{"compound": "Cu₃S₃TaTe", "space_group": "R3m", "method": "r2SCAN shifted to the HSE06 gap", "long-wavelength index of refraction": 2.61, "electronic contribution to the dielectric constant": 6.80, "n at 589 nm": 2.83, "long-wavelength Δn": 0.084, "Δn at 589 nm": 0.118, "direct absorption onset at α = 1 μm⁻¹ [eV]": 3.07}
{"compound": "RbAu2F7", "space_group": "C2/c", "method": "r2SCAN shifted to the HSE06 gap", "long-wavelength index of refraction": 1.64, "electronic contribution to the dielectric constant": 2.67, "n at 589 nm": 1.66, "long-wavelength Δn": 0.195, "Δn at 589 nm": 0.215, "Abbe coefficient": 32}
{"compound": "Al₁₅Fe₉O₃₂", "space_group": "C2", "method": "r2SCAN+U shifted to the HSE06 gap", "long-wavelength index of refraction": 1.83, "electronic contribution to the dielectric constant": 3.35, "n at 589 nm": 1.85, "long-wavelength Δn": 0.015, "Δn at 589 nm": 0.025, "direct absorption onset at α = 1 μm⁻¹ [eV]": 3.19}
{"compound": "S₆SrTe₃", "space_group": "Cmc2₁", "method": "r2SCAN+rVV10 shifted to the HSE06 gap", "long-wavelength index of refraction": 3.36, "electronic contribution to the dielectric constant": 11.3, "n at 589 nm": 4.34, "long-wavelength Δn": 0.590, "Δn at 589 nm": 1.256, "direct absorption onset at α = 1 μm⁻¹ [eV]": 1.48}